First-principles data

| compound | space group | theory | result |
|---|---|---|---|
| LaCrAsO | #129 | r2SCAN | mean Bader charge (La) 2.00 e; mean Bader charge (Cr) 0.75 e; mean Bader charge (As) -1.40 e; mean Bader charge (O) -1.35 e |
| Nd₄MgRu | #216 | r2SCAN | states at the Fermi level 0.89 per eV per atom |
| LiSr₂TaN₃F | #61 | r2SCAN | nearest neighbours (Li–F) 1.90 Å; nearest neighbours (Ta–N) 1.91 Å; nearest neighbours (Sr–F) 2.53 Å; nearest neighbours (Sr–N) 2.60 Å |
| Chevrel phase HoMo₆Se₈ | - | r2SCAN | states at the Fermi level 0.50 per eV per atom |
| C₁₂H₁₈IN | #4 | r2SCAN+rVV10 | distance to the next valence band 0.00 eV |
| MgVB₃ | #63 | r2SCAN | mean interband ε2 from 800 to 2500 nm 23 |
| RhIn2 | P4/mmm | r2SCAN | bulk modulus 109 GPa |
| Ca₂MgCu₄Ga₃ | #115 | r2SCAN | plasma frequency 5.48 eV; rms Fermi velocity 6.84 ×10⁵ m/s; resistivity times mean free path 11.7 ×10⁻¹⁶ Ω m²; lowest plasma frequency 4.20 eV; highest plasma frequency 6.03 eV; resistivity times mean free path along best axis 9.71 ×10⁻¹⁶ Ω m² |